DFT results

2×1-reconstructed Si(100) slab with both atoms of every dimer singly F-terminated, N atom (in C9H17HfN2; bonded to 2 C and Hf; one of 2 alike) of reacted HfCp(NMe2)3 (split into C9H17FHfN2 (with F from the slab, with no bond to the surface) and C2H6N (on Si)), surface coverage 0.85 nm⁻² by PBEsol ΔSCF on r2SCAN+rVV10 geometries (remark: not checked against measurements; other products may be lower) → core-level N 1s binding-energy shift (relative to N bonded to 2 C and Hf in gaseous HfCp(NMe2)3, a mean over 3 such atoms) 0.52 eV